Computed values

According to r²SCAN, MgAg2SiSe4 (#121) (remark: without LO-TO splitting) has a top optical phonon of 412 cm⁻¹.
According to r²SCAN, SrN6 (#11) (remark: without LO-TO splitting) has a top optical phonon of 2305 cm⁻¹.
At the LDA level, PbGe3 (#115) (in the unit cell of SnGe3) (remark: without LO-TO splitting) shows a top optical phonon of 269 cm⁻¹.
At the vdW-DF2 level, In2Al4As3Sb3 (#156) (remark: without LO-TO splitting) shows a top optical phonon of 317 cm⁻¹.